Simulation summary

Task: estimate the DFT-r2SCAN result for CaFe4As3 in Pnma.
Answer: shear modulus G 40 GPa and tensile modulus 102 GPa